Calculated properties

La6Rh2CoPt (space group R3), substitutional Ag impurity at the Rh site (Ag_Rh) (next to 1 Co and 6 La), 1 in every 8 substituted by optB88-vdW (remark: doubtful: it includes the strain energy of another functional's geometry) → substitutional energy 1.43 eV
RbIn4I5, (100)-oriented slab, ≈11-Å-thick layer, film plane {310} in the underlying cubic frame by mTASK (remark: doubtful: the run may have ended in a false, metastable or unconverged electronic or spin state) → EA 1.19 eV
H2FePO5 (space group C2/c), substitutional Mn impurity at the Fe site (Mn_Fe), 1 in every 4 substituted by r2SCAN (remark: not the ground state; doubtful: the cell isn't fully relaxed) → substitutional energy -1.36 eV
SrGd2Al2O7 (space group I4/mmm), neutral Gd vacancy, 48-atom cell by PBEsol → average outward movement of the atoms coordinating the defect site 0.148 Å, max. displacement of host atoms 0.275 Å
HfZrV4 (space group F-43m), substitutional Ti impurity at the Hf site (Ti_Hf), 1 in every 4 substituted by r2SCAN → average DOS within approximately ±0.4 eV of the Fermi level 1.964 states/eV per atom
ThFe4P12 (space group Im-3), neutral P-on-Fe antisite, 34-atom cell, from the pure elements by TPSS (remark: doubtful: it includes the strain energy of another functional's geometry) → energy of formation 5.06 eV
ilmenite-type LN, substitutional Rh impurity at the Nb site (Rh_Nb), 1 in every 8 substituted by TASK → total spin moment ms of the cell 2 μ_B, maximum site-projected spin moment 1.117 μ_B
tungsten diarsenide (space group Cmc21), (010)-oriented surface, d_slab = 5.9 Å by rev-vdW-DF2 → average DOS within approximately ±0.2 eV of the Fermi level 0.770 states/eV per atom